First-principles data

ordered RuI₁.₅Br₁.₅ (No. 6) / r2SCAN+rVV10 / formation energy: -0.27 eV/atom
Fr₃TeF₈ (No. 121) / DFT-r2SCAN / electrons per atom (filled shells, Te 5s): 1.4 / band centre from the valence band top (filled shells, Te 5s): -9.47 eV / electrons per atom (filled shells, Te 5p): 1.3 / band centre from the valence band top (filled shells, Te 5p): -6.59 eV / electrons per atom (filled shells, F 2p): 5.6 / band centre from the valence band top (filled shells, F 2p): -3.79 eV
Ti4Rh3Pd2 (C2/m) / DFT-r2SCAN / states at the Fermi level per eV per atom of its element (Ti 3d): 0.80 / states at the Fermi level per eV per atom of its element (Rh 4d): 0.22 / states at the Fermi level per eV per atom of its element (Pd 4d): 0.19
ScVCl₆ (No. 15) / r2SCAN+U+rVV10 / energy above hull: 8 meV/atom / density: 2.63 g/cm³
Ag5Zn7 (C2/m) / DFT-r2SCAN / formation energy: -0.02 eV/atom
LiNiAcF₆ (No. 149) / DFT-HSE06 / calculated band gap: 6.54 eV
Ba₂CeReO₆ (No. 12) / r2SCAN+U / distance to the next valence band of its spin: 0.47 eV
BaMnBiF (P4/nmm) / r2SCAN+rVV10 / mean electron effective mass: 1.70 m_e
Zn2NiSbO6 (P21/m) / r2SCAN+U shifted to the HSE06 gap / refractive index at long wavelengths: 2.51 / electronic permittivity: 6.31 / refractive index at 589 nm: 3.11 / birefringence at long wavelengths: 0.593 / birefringence at 589 nm: 1.665 / onset of direct absorption at 1 per μm: 1.49 eV
MnP₂O₇ (No. 2) / DFT-HSE06 / sizes of the largest moments within atomic spheres (Mn): 2.58 μB
Dy₄Ni₂InGe₄ (No. 12) / DFT-r2SCAN / shear modulus: 62.1 GPa / Young's modulus: 154 GPa / Poisson ratio: 0.24 / density: 9.02 g/cm³ / hydrostatic bulk modulus: 97.2 GPa / universal anisotropy index: 0.28
RbCaCuCl₄ (No. 11) / r2SCAN+rVV10 / electron density of states mass: 0.45 m_e / effective density of conduction states at 300 K: 7.5e+18 per cm³ / distance to the next conduction band: 1.05 eV / hole mass: 4.3 m_e / hole density of states mass: 7.0 m_e / effective density of valence states at 300 K: 4.7e+20 per cm³
Ti2Rh3Ga (P-3m1) / DFT-r2SCAN / mean interband ε2 from 800 to 2500 nm: 27
Y₂Pt₂Ga (No. 71) / DFT-r2SCAN / interband ε2 (0.5 eV): 51 / interband ε2 (0.75 eV): 30 / interband ε2 (1 eV): 28 / interband ε2 (1.25 eV): 22 / interband ε2 (1.5 eV): 19 / interband ε2 (2 eV): 13
Hf₃Ru₂Au (No. 123) / DFT-r2SCAN / elastic constant (C11): 329 GPa / elastic constant (C12): 99.5 GPa / elastic constant (C13): 138 GPa / elastic constant (C33): 263 GPa / elastic constant (C44): 71.5 GPa / elastic constant (C66): 61.4 GPa
SrZn₁₁Ga (No. 12) / DFT-r2SCAN / resistivity times mean free path along worst axis: 20.3 ×10⁻¹⁶ Ω m²
Li2HfSe2S (Immm) / DFT-r2SCAN / quadrupole coupling size (S): 6.68 MHz / highest NQR line (S): 3.34 MHz
YMg₄Al₂ (No. 65) / DFT-r2SCAN / electrons per atom (filled shells, Y 4d): 2.2 / band centre from the Fermi level (filled shells, Y 4d): -1.67 eV / electrons per atom (filled shells, Al 3p): 3.1 / band centre from the Fermi level (filled shells, Al 3p): -2.30 eV
HfMn₃Rh₄ (No. 229) / DFT-r2SCAN / permittivity at 633 nm (ε1): -0.36 / permittivity at 633 nm (ε2): 17
Nb2Rh2InSb (I-42d) / DFT-HSE06 / calculated least direct gap: 0.86 eV / calculated band gap with spin-orbit coupling: 0.81 eV / calculated least direct gap with spin-orbit coupling: 0.81 eV
ordered Ba₀.₈Sr₀.₂Br₂ (No. 87) / r2SCAN+rVV10 / electron mass (in the ab plane): 1.0 m_e / electron mass (along c): 0.77 m_e
TiMoFe₄ (No. 216) / DFT-r2SCAN / mean Bader basin volume (Ti): 10.1 Å³ / mean Bader basin volume (Mo): 17.5 Å³ / mean Bader basin volume (Fe): 12.8 Å³
Ni₁₂Ga₃Sn (No. 123) / DFT-r2SCAN / states at Fermi level with spin-orbit coupling: 0.57 per eV per atom
CdCoP₂O₇ (No. 1) / r2SCAN+U / electrons per atom (filled shells, O 2p): 5.1 / band centre from the valence band top (filled shells, O 2p): -3.66 eV